{"compound": "MgO", "system": "boron-for-magnesium substitution next to an oxygen monovacancy, charge 0, spin 1/2, about Cs symmetry, nucleus: O with 1 B at 1.50 Å and 5 Mg at 2.09 to 2.40 Å, 1.5 Å from the atom with the most spin, mean of 2 alike", "method": "hybrid DFT (HSE06)", "¹⁷O isotropic hyperfine coupling constant [MHz]": -19.1, "anisotropic part b of the ¹⁷O hyperfine interaction (A∥ = a_iso + 2b) [MHz]": -6.32, "electric quadrupole interaction constant eQV_zz/h of O-17 [MHz]": -4.06, "quadrupolar asymmetry parameter ηQ": 0.29, "spin density integrated over the atom's Voronoi cell [electrons]": 0.026, "site-projected net spin of s character (PAW sphere) [electrons]": 0.002}
{"compound": "O vacancy near the interface of a-HfO2 on ML WS2", "system": "1.6 Å into the amorphous HfO2 from interface 2, at a site bonded to 3 Hf", "method": "HSE06+D3(BJ)", "remark": "one site in one model; one charge is only metastable; the defect moves or rebonds away from this site; not converged with the cell's size; a lower structure may be missing; this method missed its lab check; includes rebonding", "configuration coordinate displacement ΔQ for the +2/0 transition [amu^½ Å]": 14.8}
{"compound": "interstitial H in amorphous In-Ga-Mg oxide (In:Ga:Mg = 1:1:1)", "system": "154-atom sample no. 6", "method": "HSE06 (relaxed in HSE06) + transition-state theory with r2SCAN prefactors", "remark": "a learned potential made the glass; the activation energy is too high, to judge by measurements on In-Ga-Zn oxides", "activation energy for defect diffusion (charge +1, 100–400 °C) [eV]": 1.22, "log10 of the Arrhenius prefactor of the diffusivity in cm²/s for charge +1 between 100 and 400 °C": -1.2}
{"compound": "m-HfO2", "system": "rhodium at an interstitial site, charge +2, spin 1/2, about Ci symmetry, nucleus: Hf with 7 O at 2.04 to 2.25 Å and 1 Rh at 2.57 Å, 2.57 Å from the atom with the most spin, mean of 2 alike", "method": "PBEsol on HSE06 geometries", "remark": "hardly checked against measurements for such a metal; the isotropic part lacks core polarization", "¹⁷⁷Hf isotropic hyperfine parameter a_iso [MHz]": -2.49, "¹⁷⁷Hf dipolar HFC A_dip (A∥ = A_iso + 2A_dip) [MHz]": 0.54}
{"compound": "CH3CHCHC adsorbed on the Pt(111) surface", "method": "rev-vdW-DF2", "minimum bond length from adsorbed-species carbon to surface platinum [Å]": 1.97, "maximum C-C bond length within the adsorbate [Å]": 1.51, "r_max(C–H), adsorbate-internal bonds [Å]": 1.11}
{"compound": "the reaction HCl* → Cl* + H* on Al-terminated Al3Ta(110) precovered with 9.3 C per nm²", "system": "1.4 nm² cell", "method": "harmonic transition-state theory on rev-vdW-DF2", "remark": "this method missed its lab check on clean surfaces' barriers; the layer has a lower arrangement that the search missed; the barrier may be far too high, as the path may not begin at the reactant's lowest pose; the surface itself rearranges; the layer rearranges into a higher form than its reference, and a lower one may exist; the search may have missed a lower arrangement of the layer; may include a further rebuilding of the surface; any barrier to entering the layer is left out", "base-10 logarithm of the reaction probability per incident gas molecule at 300 °C, if not blocked by the layer": -2.8}
{"compound": "a Si vacancy near the interface of SiO2 on Si0.5Ge0.5(001) strained to Si", "system": "4.9 Å into the Si0.5Ge0.5 from interface 1, at a site bonded to 2 Ge + 2 Si", "method": "hybrid DFT (HSE06)", "remark": "one site in one model; one charge is only metastable; a nearby site is lower; a lower state of another sort isn't counted; a broken-symmetry spin state; this method missed its lab check", "E(+1/0) − EV, with EV of Si0.5Ge0.5 [eV]": -0.36, "Ec − E(+1/0), Si0.5Ge0.5 [eV]": 1.09, "(+1/0) charge transition level above the a-SiO2 VBM [eV]": 3.62, "EC − Et (+1/0, a-SiO2) [eV]": 3.85}
{"compound": "GaN", "system": "beryllium-for-gallium substitution next to a calcium-for-gallium substitution, charge -1, spin 1/2, about C1 symmetry, nucleus: Ca with 4 N at 2.20 to 2.25 Å, part of the defect, 2.25 Å from the atom with the most spin", "method": "hybrid DFT (HSE06)", "eQV_zz/h for ⁴³Ca [MHz]": -2.47, "quadrupolar asymmetry parameter ηQ": 0.31, "spin density integrated over the atom's Voronoi cell [electrons]": 0.047, "site-projected net spin of s character (PAW sphere) [electrons]": 0.009, "Np↑ − Np↓ in the atom's PAW sphere [electrons]": 0.011, "d contribution to the site's PAW-sphere spin magnetisation [electrons]": 0.029}
{"compound": "ZnO", "system": "silver-for-zinc substitution next to lithium at an interstitial site, charge +1, spin 1/2, about Cs symmetry, nucleus: Zn with 4 O at 1.95 to 1.99 Å, 2.97 Å from the atom with the most spin, mean of 2 alike", "method": "hybrid DFT (HSE06)", "remark": "the isotropic part lacks core polarization", "⁶⁷Zn principal hyperfine coupling constant (smallest in magnitude) [MHz]": -5.50, "zinc-67 hyperfine interaction along the principal axis of intermediate coupling strength [MHz]": -6.53, "⁶⁷Zn principal hyperfine coupling constant (largest in magnitude) [MHz]": -8.44}
{"compound": "hydroxylated α-Al2O3(1-102), with 4.1 terminal OH and 4.1 bridging OH per nm²", "system": "Cl atom (bonded to Hf; accepting an H bond from O; one of 2 alike) of intact adsorbed HfCl4, coverage 0.82 per nm²", "method": "PBEsol ΔSCF on r2SCAN+rVV10 geometries", "remark": "its lab check passed, but had no case like this; a bond of the surface opens", "Cl 2p3/2 binding energy (referenced to the vacuum level of the adsorbate-free surface, calibrated to one measured line) [eV]": 202.89}
{"compound": "amorphous In-Ga-Zn oxide (In:Ga:Zn = 4:2:3)", "system": "random O atom, defect-free", "method": "r2SCAN with half a core hole", "remark": "such values missed their lab check; a learned potential made the glass", "centroid of the O K-edge X-ray absorption spectrum from 528 to 548 eV, broadened by 1 eV, aligned to the experimental peak of ZnO and averaged over the 3 O sites coordinated by 2 In and 2 Zn [eV]": 538.75, "centroid of the O K-edge X-ray absorption spectrum from 528 to 548 eV, broadened by 1 eV, aligned to the experimental peak of ZnO and averaged over the 5 O sites coordinated by 3 In and 1 Zn [eV]": 538.54, "centroid of the O K-edge X-ray absorption spectrum from 528 to 548 eV, broadened by 1 eV, aligned to the experimental peak of ZnO and averaged over the 7 O sites coordinated by 1 In and 2 Ga [eV]": 539.00, "centre of gravity of the oxygen K-edge absorption spectrum over 528–548 eV, with 1 eV broadening and calibration to the measured peak of ZnO, averaged across the 9 sites with 1 In, 1 Ga and 1 Zn as bonded neighbours [eV]": 538.78}
{"compound": "HfSiO4", "space_group": "I41/amd", "system": "Bi on Si's site", "method": "DD-RSH-CAM", "remark": "a further charge may be stable; the carriers may be the host's own; a charge may not be stable; this method missed its lab check", "lowest stable charge state [e]": -5}
{"compound": "Si0.5Ge0.5(100)-2×1 with 1 ML of Cl (one on every dimer atom)", "system": "surface Si atom (bonded to Cl and 2 Si, and to C of the adsorbate; 2.0 Å below the adsorbate-free surface's top heavy atom) beside reacted C2H4 (inserted into a surface Ge-Si bond), coverage 0.82 per nm²", "method": "PBEsol ΔSCF on r2SCAN+rVV10 geometries", "remark": "one random arrangement of the alloy; other products may be lower", "Si 2p3/2 binding energy (referenced to the vacuum level of the adsorbate-free surface, calibrated to one measured line) [eV]": 106.02, "XPS chemical shift of Si 2p3/2 from the substrate component [eV]": 0.65}
{"compound": "AlN", "system": "zirconium-for-aluminum substitution next to a zirconium-for-aluminum substitution, charge -1, spin 1/2, about Cs symmetry, nucleus: Al with 4 N at 1.80 to 1.92 Å, 3.2 Å from the atom with the most spin, mean of 2 alike", "method": "r2SCAN on HSE06 geometries", "quadrupole coupling constant CQ(²⁷Al) [MHz]": -4.84, "spin density integrated over the atom's Voronoi cell [electrons]": 0.006}
{"compound": "monoclinic ZrO2", "system": "tin-for-zirconium substitution, net spin 0 μB at charge 0 and 1 μB at charge -1", "method": "hybrid DFT (HSE06)", "remark": "one charge is never the lowest (negative U); such values missed their lab check", "Franck–Condon energy EFC in final charge state 0, from the ground-state geometry of initial charge state -1 [eV]": 1.29, "Huang–Rhys factor in charge state 0, starting from the geometry of charge state -1": 23, "effective vibrational energy ħΩ of the charge 0 state along the 0/-1 configuration coordinate [meV]": 52, "effective vibrational energy ħΩ of the charge -1 state along the 0/-1 configuration coordinate [meV]": 41}
{"compound": "bare (0001)-oriented Ru", "system": "gain peak (mostly the bend of CH bonded to two C and Ru) in the infrared difference spectrum (after less before, reacting groups only, field normal to the surface, 20 cm-1 line width) of the step RuCp2 → C10H9Ru* + H* (RuCp2 dissociates at a C-H bond of a ring), 1.0 nm² cell", "method": "r2SCAN+rVV10", "remark": "not checked against measurements; the product may have lower forms", "IR intensity increase ΔI per cell, as one line of the same peak height [km/mol]": 2.7}
{"compound": "reduction [TeO2F2(OH)2]²⁻ + 2 H⁺ + 2 e⁻ = [TeO2F2]²⁻ + 2 H2O in aqueous solution", "method": "ωB97M-V/C-PCM//B3LYP-D4 with no outer waters", "remark": "the same calculation in ωB97M-V/SMD missed its lab check", "standard redox potential (vs. SHE) [V]": 1.02}
{"compound": "NiCp2 adsorbed on α-quartz SiO2(0001) with 9.7 geminal silanols per nm²", "system": "coverage 0.70 per nm², intact", "method": "r2SCAN+rVV10", "adsorbate preparation energy [eV]": 0.01}
{"compound": "am-In2O3", "system": "O atom (bonded to 3 In; 3.65 Å from the defect) at interstitial H (charge -1; as a hydroxyl; nearest metals In at 2.3 Å, In at 2.7 Å, In at 2.7 Å, In at 2.8 Å and In at 3.1 Å)", "method": "HSE06 on r2SCAN geometries", "remark": "such values missed their lab check; a learned potential made the glass; it may ionize in a larger cell; metals trap two of the electrons, and in HSE06 such forms are almost never as stable as charge +1; includes a lasting rearrangement of the glass", "¹⁷O quadrupole coupling constant (C_Q) [MHz]": 4.85}
{"compound": "solid Zn(tmeda)(C4H9)2 (C4H9 has SMILES C[CH-]CC)", "system": "molecular crystal, space group C2/c, 2 formula units per primitive cell", "method": "rev-vdW-DF2", "mean Zn-C bond length [Å]": 2.034, "mean Zn-N bond length [Å]": 2.372, "minimum intermolecular H–H distance [Å]": 2.30, "minimum intermolecular C–H distance [Å]": 2.89, "minimum intermolecular C–C distance [Å]": 3.56}
{"compound": "rhombohedral Bi2Se3", "space_group": "R-3m", "system": "H on Se's site, on the 6c site with 3 Bi neighbours at a mean 2.85 Å", "method": "r2SCAN+rVV10 with HSE06 band edges + a hydrogenic model with r2SCAN's band mass", "remark": "spin-orbit coupling matters here, and is left out; this method missed its lab check", "trap level Et − Ev (1+/0) [eV]": 0.81, "donor ionization energy (1+/0) [eV]": 0.00}
{"compound": "elementary step AlBrI* → AlBr* + I* on D0₂₃-type ZrAl3(110) with Al termination", "method": "rev-vdW-DF2", "remark": "this method missed its lab check", "activation barrier relative to the adsorbed reactant [eV]": 0.15}
{"compound": "TaBr5 on the Si-terminated (10-12) surface of TaSi2 precovered with 6.5 Br/nm²", "system": "1.53 nm² cell", "method": "rev-vdW-DF2", "r_max(Ta–Br), adsorbate-internal bonds [Å]": 2.49}
{"compound": "am-Ga2O3", "system": "O atom (neighbours Ga at 1.87 Å (which has 4 O), Ga at 1.94 Å (6 O), Ga at 1.94 Å (3 O); 2.71 Å from the defect) at interstitial H (charge -1; as H on metal; nearest metals Ga at 1.5 Å, Ga at 2.6 Å, Ga at 3.4 Å, Ga at 3.4 Å and Ga at 3.5 Å)", "method": "DFT (r2SCAN)", "remark": "not checked against measurements; a learned potential made the glass; usually not the lowest form at this charge; without the cell's charged background, about 0.2 eV higher per unit of positive charge; with the core hole its sign may differ", "ΔEB(O 1s, initial state) with respect to the pristine-film O average [eV]": 0.01, "initial-state chemical shift of the O 1s XPS binding energy from the same atom's defect-free value [eV]": -0.54}